Computed values

formula & symmetry & system & functional & remark & result \\
\hline
fcc indium & - & Zn$_\text{In}$ center, substituted fraction x = 1/27 & PBE & - & ΔE$_{sub}$ 0.4 eV \\
zinc-blende InSb & F-43m & - & r²SCAN+rVV10 & - & calculated HOMO-LUMO gap 0.110 eV \\
TiGeO$_{4}$ & P6$_{3}$mc & - & PBEsol & doubtful & ⟨d$_{NN}$⟩ 1.748 Å; lattice parameter c 9.416 Å; mean nearest-neighbour (NN) distance of germanium for a coordination number of 4 1.738 Å \\
HfZrS$_{2}$Se$_{2}$ & Cm & - & PBE+D3(BJ) & - & calculated band gap 0.4 eV \\
Al2O3 & - & (0001) film, about 9 Å thick & SCAN & - & E$_{vac}$ − E$_{CBM}$ 1.4 eV \\
InAlSb2 & I-42d & neutral In vacancy, 32-atom cell, from the pure elements & PBEsol & doubtful & energy of formation 2.3 eV \\
WMoAl10 & P312 & Zn substituting for Al (site 2 of 5), 1 in 30 & PBEsol & - & electronic density of states near the Fermi level (within about 0.4 eV) 0.206 states/eV per atom \\
TaPbS2 & P-6m2 & - & LDA & - & unit-cell parameter a 3.301 Å; lattice parameter c 8.837 Å; mass density 9.003 g/cm^3; ⟨d$_{NN}$⟩ 2.557 Å; mean nearest-neighbour (NN) distance of sulfur for a coordination number of 3 2.450 Å \\
YLuGe$_{2}$O$_{7}$ & C2 & - & HSE06@PBE & - & calculated band gap 5.8 eV \\
Ni$_{3}$P$_{2}$Cl$_{2}$ & C2/m & - & optB88-vdW & doubtful: it includes the strain energy of another functional's geometry & ΔH$_{f}$ -0.5 eV/atom \\
ordered Ge$_{0.875}$Si$_{0.125}$ & C2/m & Si$_\text{Ge}^{0}$ center (site 5 of 5), 32-atom simulation cell, Ge-rich chemical potentials & PBEsol & - & energy of formation 0.0 eV \\
wurtzite tin carbide & P6$_{3}$mc & (11$\bar{2}$0) surface plane, 7.1 Å thick hydrogen-passivated film & HSE06@PBE & - & E$_{vac}$ − E$_{CBM}$ 1.8 eV \\